The phosphorus-magnesium pair (P$_\text{C}$–Mg$_\text{Si}$) in 4H-silicon carbide (4H polytype, charge +1, spin 1, on the quasi-cubic site of C and the quasi-cubic site of Si, about Cs symmetry, nucleus: Mg with 4 C at 2.02 to 2.44 Å and 1 P at 2.36 Å, part of the defect, 2.11 Å from the atom with the most spin) was studied in HSE06 hybrid DFT, where its C$_Q$(²⁵Mg) equals -13.5 MHz, its asymmetry parameter of the electric-field-gradient (EFG) tensor equals 0.11, its net unpaired spin inside the atomic Voronoi polyhedron equals 0.102 electrons, its s-orbital spin population in the atom's PAW sphere equals 0.003 electrons, its local p-channel spin population (PAW-sphere projection) equals 0.028 electrons and its integrated d spin density inside the atomic PAW sphere equals 0.014 electrons.

Within HSE06 hybrid DFT, La on Al's site next to a vacancy of O in alpha-Al2O3 (space group R-3c) (net spin 1 μB at charge +3 and 0 μB at charge +2) is found to have a trap level E$_t$ − E$_v$ (+2/+3) of 0.23 eV and a trap depth E$_c$ − E$_t$ (+2/+3) of 7.88 eV.

Within RPBE on r²SCAN geometries, Si on Ru's site in Ru2Al3 (space group I4/mmm) (remark: not checked against measurements; may not be converged with the cell's size) is found to have a Si impurity formation energy, referenced to bulk Si and bulk Ru of 2.03 eV.

Within r²SCAN+rVV10 with HSE06 band edges + a hydrogenic model with r²SCAN's band mass, an interstitial lithium atom (Li$_\text{i}$) in cadmium telluride (under the most favourable growth conditions for the dopant, Δμ_Li = -1.25 eV relative to the elemental phase) (remark: a lower state may be missing; not checked against measurements) is found to have a formation energy at the VBM for charge state 0 of 0.81 eV.

Within DD-r²SCAN, the platinum-arsenic pair (Pt$_\text{Si}$–As$_\text{Si}$) in silicon (most favourable atomic arrangement for each defect charge) (remark: the spin is unsure) is found to have a V$_{rel}$ (q = -1, E$_F$ = VBM) of 0.4 Å3, a ΔV$_{rel}$ (q = -1, E$_F$ = E$_C$) of 3.1 Å3, a lowest (most negative or least positive) strain derivative of the formation energy among defect orientations, (001) biaxial tension, charge state -1, Fermi level at the valence band maximum of -107 meV/%, a (dE_f/dε_∥)_max over orientations, (001) biaxial strain, tension positive, q = -1, E$_F$ = E$_{VBM}$ of 49 meV/%, a dE_f/dε for uniaxial stress ∥ [110] (ε > 0 in tension, q = -1, E$_F$ = E$_{VBM}$, min. over orientations) of -65 meV/% and a strain coefficient of the formation energy (tension positive) for uniaxial loading along [110] with free lateral relaxation, most positive over orientations, charge -1, Fermi level at E$_V$ of 77 meV/%.

Within r2SCAN meta-GGA, an O atom (bonded to 3 In and 1 Ga; to 1 In and 2 Ga without the defect; 3.60 Å from the defect) at interstitial H (charge -1; as a hydroxyl; nearest metals Ga at 2.5 Å, In at 2.5 Å, In at 2.7 Å, In at 2.7 Å and In at 2.8 Å) in amorphous InGaO_x (In/Ga = 1/1) (remark: not checked against measurements; a learned potential made the glass; it may ionize in a larger cell; metals trap two of the electrons, and in HSE06 such forms are almost never as stable as charge +1; includes a lasting rearrangement of the glass; without the cell's charged background, about 0.2 eV higher per unit of positive charge; with the core hole its sign may differ) is found to have an initial-state O 1s core-level binding energy shift relative to the O average in the defect-free film of 0.20 eV and a change in the atom's initial-state O 1s binding energy on introducing the defect of 0.67 eV.

The band of the O-H stretch of OH bonded to Hf (the 3rd highest in wavenumber of 3 such; one mode per cell) at the reacting site after the step O-HfCl(OH)2* + H2O → O-Hf(OH)3* + HCl (earlier: HfCl4 binds at O-H and loses Cl as HCl, then H2O replaces the grafted group's Cl with OH, releasing HCl (twice)) on hydroxylated (101) face of α-cristobalite SiO$_2$ with 4.9 OH nm⁻² present as single silanols (1.6 nm² per periodic cell) was studied in r²SCAN+rVV10 (remark: such values missed their lab check in r2SCAN+rVV10; the product may have lower forms), where its wave number (harmonic) equals 3807 cm-1, its Morse-corrected vibrational frequency equals 3623 cm-1 and its harmonic wavenumber after deuteration (H → D) equals 2771 cm-1.

An Al atom (bonded to 3 N at 1.85 to 1.89 Å; 2.0 Å from the defect's centre; 5.8 Å into the Al0.25Ga0.75N from the interface at the metal face (0001) of Al0.25Ga0.75N) at an N vacancy (charge +1; 5.8 Å into the Al0.25Ga0.75N from the interface at the N face (000-1) of Al0.25Ga0.75N) in a stack of slab of Al$_{0.25}$Ga$_{0.75}$N with Si$_3$N$_4$-covered polar faces was studied in r²SCAN ΔSCF on HSE06 geometries (remark: atoms' shifts narrowly missed their lab check; one small model of the interface; the frozen core made Al's shifts 12% off in test molecules), where its ΔE$_B$(Al 2p) relative to the same atom in the defect-free system equals 0.56 eV.

An O atom (bonded to 2 Ga and 1 Zn; 2.65 Å from the defect) at interstitial H (charge -1; as H on metal; nearest metals Ga at 1.5 Å, Zn at 2.3 Å, Ga at 3.1 Å, Ga at 3.2 Å and Ga at 3.2 Å) in amorphous phase of In-Ga-Zn-O with 1:2:1 cation stoichiometry was studied in HSE06 on r²SCAN geometries (remark: such values missed their lab check; a learned potential made the glass; usually not the lowest form at this charge), where its nuclear quadrupole coupling constant C_Q of ¹⁷O equals 5.70 MHz.

Within ωB97M-V//r²SCAN+rVV10, the reaction La* + SiF4(g) → [1 Si in La's place, with 1 F adsorbed]* + LaF3(g) at a top La atom (originally bonded to 6 O) on bare hexagonal La2O3(0001) (1.20 nm² cell) (remark: not checked against measurements) is found to have a ΔE$_{rxn}$ of the conversion of 0.79 eV.

The recoil ejection of Si from the surface of initially bare β-Si3N4(10-10), then modified (2 N replaced by 3 O: 3.0 per nm²) (kick along the outward normal to the Si atom, which has 2 Si-N and 2 Si-O bonds to the surface and lies 0.88 Å below the highest atom, 1.32 nm² cell at 0 K) was studied in r2SCAN meta-GGA, where its mean silicon-nitrogen bond length to the surface before the kick equals 1.79 Å, its mean silicon-oxygen bond length to the surface before the kick equals 1.67 Å, its net atomic charge from Bader analysis of the Si atom about to be kicked equals 3.09 e, its mean Bader charge on the bonded N neighbors before the kick equals -2.27 e and its mean Bader charge on the bonded O neighbors before the kick equals -1.58 e.

The reaction O-H* + AlMe3 → O-AlMe2* + CH4 (first ligand exchange) on GaN(0001) with three quarters of the topmost Ga atoms bearing OH and the remaining quarter bearing H$_2$O (in-plane supercell area 1.05 nm²) was studied in transition-state theory on ωB97M-V//r²SCAN+rVV10 (remark: r2SCAN+rVV10 missed its lab check on barriers; other bonds change too; the polar slab has an unscreened field), where its log10 of the rate constant in s⁻¹ from the adsorbed state at 100 °C equals 7.8, its log10 of the rate constant in s⁻¹ from the adsorbed state at 200 °C equals 8.9, its log10 of the rate constant in s⁻¹ from the adsorbed state at 300 °C equals 9.7 and its log10 of the rate constant in s⁻¹ from the adsorbed state at 400 °C equals 10.2.

Within r²SCAN on r²SCAN+rVV10 geometries, a Pca2_1 ZrO$_2$ (100) slab in vacuum (6 cation layers) (Nd-doped in the second cation plane, 2 Zr replaced and 1 O removed per 1×2 cell of 51 Å², no adsorbates, polar axis c) (remark: the same calculation in r2SCAN+rVV10 missed its lab check; the doped film is only metastable with the dopants in the middle) is found to have a neodymium segregation energy relative to the mid-slab position, negative values favorable of -0.049 eV per Nd.

Within HSE06-D3//r²SCAN+rVV10, BCl$_3$ on bare Ge(111)-(2×2) featuring adatoms and rest atoms (coverage 0.60 per nm², reacted: split into BCl2 (on Ge) and Cl (on Ge), 1 B-Cl bond opened) (remark: the same calculation in r2SCAN+rVV10 missed its lab check; other products may be lower) is found to have a reactive adsorption energy relative to the gas-phase molecule (negative = exothermic) of -1.34 eV.

Within PBEsol on HSE06 geometries, the sodium-nitrogen pair (Na$_\text{Mg}$–N$_\text{O}$) in magnesium oxide (charge +3, spin 1/2, about C1 symmetry, nucleus: O with 1 N at 1.37 Å and 6 Mg at 2.18 to 2.47 Å, 1.37 Å from the atom with the most spin) is found to have an isotropic hyperfine interaction with the oxygen-17 nucleus of -6.26 MHz, an axial component of the ¹⁷O hyperfine tensor, (A∥ − A$_{iso}$)/2 of -26.0 MHz, an e²qQ/h for ¹⁷O of -11.7 MHz and a net unpaired spin inside the atomic Voronoi polyhedron of 0.147 electrons.

Ge-doped GaSb (F-43m, 6.25% of Ga sites substituted, 1.1×10²¹ cm⁻³) (neutral dopants in a periodic supercell, lattice constants fixed at the undoped r2SCAN+rVV10 values, without SOC) was studied in HSE06 on r²SCAN geometries (remark: not checked against measurements), where its impurity scattering potential for electrons (rms matrix element times cell volume) at q = 1.03 Å⁻¹ and 0.17 eV from the conduction band edge equals 110 eV Å³.

An O atom (bonded to 2 Ga and 1 Zn at 1.82 to 2.03 Å) in amorphous phase of In-Ga-Zn-O with 1:3:6 cation stoichiometry (quenched, defect-free, sample ID 7) was studied in LAK on r²SCAN geometries (remark: such values missed their lab check; a learned potential made the glass), where its nuclear quadrupole coupling constant C_Q of ¹⁷O equals 4.79 MHz.

Ga on Zr's site next to a vacancy of O in monoclinic ZrO2 (space group P21/c) (charge +2, spin 1/2, on the O site with 3 Zr at a mean 2.09 Å, about C1 symmetry, nucleus: Zr with 7 O at 2.04 to 2.28 Å, 4.7 Å from the atom with the most spin) was studied in PBEsol on HSE06 geometries, where its C$_Q$(⁹¹Zr) equals -29.8 MHz and its net unpaired spin inside the atomic Voronoi polyhedron equals 0.003 electrons.

AlAs (F-43m) with Be on 6.25% of the Al sites (1.4×10²¹ cm⁻³) (periodic array of neutral dopants, at the undoped r2SCAN lattice, no spin-orbit coupling) was studied in HSE06 on r²SCAN geometries (remark: not checked against measurements), where its dopant scattering strength for holes 0.18 eV from the band edge at scattering vector 0.78 Å⁻¹, as rms matrix element times cell volume equals 36 eV Å³.

Within ωB97X-D3(BJ), the Ga(CH$_3$)$_2$F···HF precursor complex on the gas-phase protolysis pathway to Ga(CH$_3$)F$_2$ + CH$_4$ (S = 0) is found to have a r(Ga–C) of the scissile bond of 1.95 Å, a MBO of the Ga–C bond that breaks in the reaction of 1.07, a r(H–F) of the scissile bond of 0.98 Å, a MBO of the H–F bond that breaks in the reaction of 0.80, a distance between the Ga and F atoms that become bonded in the reaction of 2.27 Å and a MBO(Ga–F) for the bond formed during the reaction of 0.24.

Lu-doped m-HfO$_2$ (P21/c), 6.25 cat% Lu, with 1.56% compensating O vacancies (in-plane lattice fixed to the polar phase's (001) plane at -2% biaxial strain, most stable orientation of this phase, one Hf$_{30}$Lu$_2$O$_{63}$ special quasirandom structure) was studied in DFT (PBEsol) (remark: not checked against measurements), where its mean static k value at fixed strain equals 17.1, its zero-frequency out-of-plane permittivity, strain-clamped, with the long axis along the film normal and an in-plane twofold axis equals 14.9, its average ion-clamped dielectric constant ε$_∞$ equals 4.94, its lowest principal static dielectric constant at constant strain equals 14.5, its intermediate principal low-frequency dielectric constant at constant strain, ionic plus electronic equals 17.9 and its largest principal static relative permittivity ε^S equals 18.8.

Lithium replacing aluminum (Li$_\text{Al}$) in aluminum nitride (charge -1, spin 1/2, about C3v symmetry, nucleus: Al with 4 N at 1.87 to 1.91 Å, 1.89 Å from the atom with the most spin, mean of 3 alike) was studied in PBEsol on HSE06 geometries, where its quadrupole coupling constant C$_Q$(²⁷Al) equals 5.29 MHz and its net unpaired spin inside the atomic Voronoi polyhedron equals -0.001 electrons.

the reaction Rh(acac)(cod)* → Rh(cyclo[CH2CH2CHCHCH2CHCHCH])(acac)* + H* on Rh(211) precovered with 11.2 B per nm² (1.78 nm² cell, acac: acetylacetonate, cod: 1,5-cyclooctadiene) was studied in harmonic transition-state theory on optB88-vdW//rev-vdW-DF2 (remark: the same calculation in rev-vdW-DF2 missed its lab check on clean surfaces' barriers; the surface itself rearranges; the barrier may be far too high, as the path may not begin at the reactant's lowest pose; may be too fast, as any rise to the separated fragments isn't counted), where its log10 of the rate constant of the forward reaction in s⁻¹ at 200 °C equals 2.6, its log10 of the rate constant of the forward reaction in s⁻¹ at 300 °C equals 4.4 and its log10 of the rate constant of the forward reaction in s⁻¹ at 400 °C equals 5.7.

The tantalum-aluminum pair (Ta$_\text{Hf}$–Al$_\text{Zr}$) in ordered Hf$_{0.5}$Zr$_{0.5}$O$_2$ (space group Pc) (polar orthorhombic phase, Hf and Zr in alternate (001) planes, charge -1, spin 1/2, about C1 symmetry, nucleus: Al with 5 O at 1.82 to 2.06 Å, part of the defect, 3.86 Å from the atom with the most spin) was studied in DD-PBE0 on HSE06 geometries (remark: the isotropic part lacks core polarization), where its a$_{iso}$(²⁷Al) equals 0.04 MHz and its ²⁷Al anisotropic hyperfine constant b (A∥ = a + 2b) equals 0.31 MHz.

Within ωB97M-V//ωB97X-D3(BJ), the gas-phase dissociation Zn(NMe2)2⁺ → Zn(NMe2) + NMe2⁺ (rearranged) (remark: not checked against measurements) is found to have a dissociation energy (T = 0 K) of 1.32 eV.

Within r2SCAN meta-GGA, an O atom (bonded to 3 In and 1 Zn; 3.80 Å from the defect) at an O vacancy with one H 3.6 Å away (charge -1; as H on metal; the missing O was bonded to 3 In and 1 Ga; the metals nearest to the vacant site are Zn at 1.5 Å, Ga at 1.6 Å, In at 2.5 Å, Zn at 2.8 Å and Zn at 3.5 Å) in amorphous phase of In-Ga-Zn-O with 3:1:2 cation stoichiometry (remark: not checked against measurements; a learned potential made the glass; it may ionize in a larger cell; metals trap two of the electrons, and in HSE06 such forms are almost never as stable as charge +1; without the cell's charged background, about 0.2 eV higher per unit of positive charge; with the core hole its sign may differ) is found to have an initial-state O 1s core-level binding energy shift relative to the O average in the defect-free film of 0.08 eV and a change in the atom's initial-state O 1s binding energy on introducing the defect of 0.11 eV.

Na+Al co-substituted ZnO in the zinc blende structure (cation site fractions: Na 25%, Al 25%) (no applied stress, one SQS realization with cell contents Zn$_{24}$Na$_{12}$Al$_{12}$O$_{48}$) was studied in r2SCAN meta-GGA (remark: not checked against measurements), where its relative energy (wurtzite phase = 0) equals 31.9 meV per formula unit.

Within binary-encounter-Bethe (BEB) theory on G0W0 levels//ωB97X-D3(BJ), gaseous SnCl2I (name: dichloroiodotin) (remark: this method missed its lab check) is found to have a maximum of the total ionization cross section σ$_{ion}$(E) for electron collisions of 16.2 Å².

Within one-shot HSE06 on r²SCAN+rVV10 orbitals and geometries, a Pca2_1 HfO$_2$ (011) slab in vacuum (8 cation layers) (polar c axis, 37 Å² surface cell with 4 H$_2$O adsorbed per face and 1 H⁺ moved from the P+ face to the P− face) (remark: not checked against measurements) is found to have a surface energy σ (mean of both faces, relative to the crystal and free H2O at 0 K) of -0.33 J/m2 and a relative energy ΔE taking the bulk m-phase (P21/c) and isolated H$_2$O at 0 K as zero of -22.2 meV per cation.

The tellurium-nitrogen pair (Te$_\text{As}$–N$_\text{As}$) in gallium arsenide (charge +1, Cs symmetry, local vibrational mode: the 2nd highest of 3) was studied in PBEsol at r²SCAN's lattice, where its vibrational wavenumber in the harmonic approximation using a cell with 64 sites and a single k point equals 440 cm-1.

Zr migration by the vacancy mechanism in TiSi (space group Pnma) (on Ti's site, paired with a vacancy of Ti, axes b < c < a) was studied in PBEsol on r²SCAN geometries (remark: not checked against measurements), where its E$_b$(solute–vacancy), with E$_b$ > 0 for attraction equals 0.05 eV.

Within LAK on r²SCAN geometries, an H atom (neighbours Ga at 1.62 Å (which has 3 O), In at 2.02 Å (4 O); nearest O at 2.67 and 2.78 Å) at an O vacancy holding two H (charge +2; as one H on metal and a hydroxyl; the missing O was bonded to 2 In and 1 Ga; nearest metals Ga at 1.7 Å, In at 2.3 Å, In at 2.9 Å, In at 3.3 Å and Zn at 3.4 Å) in amorphous phase of In-Ga-Zn-O with 3:1:1 cation stoichiometry (remark: such values missed their lab check, which had only other elements; a learned potential made the glass; includes a lasting rearrangement of the glass) is found to have a quadrupolar coupling C_Q(²H) of 0.071 MHz and an EFG tensor asymmetry of 0.30.